Computed values

With rev-vdW-DF2, we obtain for NbO2 [P-3m1] an electronic density of states near the Fermi level (within about 0.2 eV) of 0.968 states/eV per atom and an average electron speed at the Fermi level of 2.307 10⁵ m/s.

Calculations on TiW [Pm-3m] with DFT-r2SCAN yield an electronic density of states near the Fermi level (within about 0.2 eV) of 1.604 states/eV per atom and an average electron speed at the Fermi level of 4.641 10⁵ m/s.